Computed values

Compound & Space group & Case & Method & Remark & Specific surface energy [J/m^2] & measured \\
\hline
TiPdGe & P-62m & (10-10) surface, 15.4 Å film & PET-MAD-S 1.6 (machine-learned potential) & - & 1.93 & - \\
monoclinic magnesium zinc sulfide (MgZn$_{2}$S$_{3}$) & Cm, #8 & (010) surface plane, 17.2 Å slab & SCAN & doubtful: it includes the strain energy of another functional's geometry & 0.62 & - \\
rhombohedral InAlAsSb & R3m, #160 & (11$\bar{2}$0) surface plane, 8.8 Å slab & r2SCAN & doubtful: it includes the strain energy of another functional's geometry & 0.59 & - \\
Mg3Zn2O5 & C2/m & (100) surface, 8.6 Å film & rigid-ion Morse (force field) & - & 2.77 & - \\
cubic vanadium ruthenium silicide (VRuSi) & F$\bar{4}$3m, #216 & (110) surface plane, 6.0 Å slab & PBEsol & - & 2.17 & - \\
trigonal nickel zinc indium antimonide (NiZnInSb) & P3m1, #156 & (11$\bar{2}$0) surface plane, 6.4 Å slab & SevenNet-0 (machine-learned potential) & - & 0.60 & - \\
dhcp Pd & P63/mmc & (10-10) surface, 4.7 Å film & PBEsol & - & 1.70 & Pd (fcc, Fm-3m): mean surface energy 2.1 J/m² \\
orthorhombic TaW$_{6}$ intermetallic & Fmmm, #69 & (010) surface plane, 6.7 Å slab & r2SCAN & - & 3.50 & - \\